With r2SCAN, we obtain for Ga3 Ru4 Ti1 (I4/mmm) a DOS at the Fermi level of 0.81 per eV per atom.

Calculations on B2 Cr2 Ti1 (I4/mmm) with r2SCAN yield a DOS at the Fermi level of 0.36 per eV per atom.

Calculations on Ag3 F2 O1 (Pnma) with r2SCAN yield a DOS at the Fermi level of 0.34 per eV per atom.

With r2SCAN, we obtain for Al1 Nb4 Ta1 (C2/m) a DOS at the Fermi level of 0.74 per eV per atom.

With r2SCAN, we obtain for Ca3Pd2Sn7 (Cmmm) a DOS at the Fermi level of 0.40 per eV per atom.

Calculations on TiNi2In5 (I4/mmm) with r2SCAN yield a DOS at the Fermi level of 0.35 per eV per atom.

With r2SCAN, we obtain for Al2 Cu1 Fe1 (P4/mmm) a DOS at the Fermi level of 0.27 per eV per atom.

Calculations on Sr3In2Al2 (Immm) with r2SCAN yield a DOS at the Fermi level of 0.61 per eV per atom.

Calculations on Y4GaTeS2 (P2/m) with r2SCAN yield a DOS at the Fermi level of 0.41 per eV per atom.

With r2SCAN, we obtain for Nb7 O9 Sr1 (P4/mmm) a DOS at the Fermi level of 0.23 per eV per atom.

Calculations on Gd2Ir2Be (Immm) with r2SCAN yield a DOS at the Fermi level of 0.44 per eV per atom.

Calculations on FrYbS2 (R-3m) with r2SCAN+rVV10 yield a DOS at the Fermi level of 0.37 per eV per atom.

With r2SCAN, we obtain for Y2AgZn2 (C2/m) a DOS at the Fermi level of 0.60 per eV per atom.

Calculations on La3ON2 (Immm) with r2SCAN yield a DOS at the Fermi level of 0.24 per eV per atom.

With r2SCAN+rVV10, we obtain for Mo1 Se6 V2 (C2/m) a DOS at the Fermi level of 0.18 per eV per atom.

Calculations on As2 S3 Te1 Y6 (C2/m) with r2SCAN yield a DOS at the Fermi level of 0.32 per eV per atom.